When Y on Zr's site next to a vacancy of O in ZrSiO4 [I41/amd] (charge +1, atom: Zr with 7 O at 2.07 to 2.40 Å, 2.4 Å from the defect) is calculated with PBEsol ΔSCF on r2SCAN geometries (remark: such values missed their lab check, which had only other elements), the Zr 3d core-level shift relative to the perfect crystal is 0.49 eV.